Computed values

With r2SCAN meta-GGA, we obtain for SrSi(AsO$_4$)$_2$ [C2/m, No. 12] a B$_0$ of 81 GPa. Calculations on Gd$_3$BiO$_7$ [P$\bar{1}$, No. 2] with r²SCAN shifted to the HSE06 gap yield a n(589 nm, E ⊥ ab) of 2.14, a refractive index for 589 nm light polarised at an angle of 31° to the a-axis of 2.17 and a real part of the refractive index at 589 nm with the electric field 23° off the b axis of 2.21. Calculations on NiHg$_4$ [Im$\bar{3}$m, No. 229] with r2SCAN meta-GGA yield a DOS at E$_F$ with SOC of 0.25 per eV per atom. Calculations on PbTiTeO$_6$ [P$\bar{3}$1c, No. 163] with r2SCAN meta-GGA yield a m$_e$* (∥ ab) of 0.60 m0 and an effective electron mass in the c direction of 1.5 m0.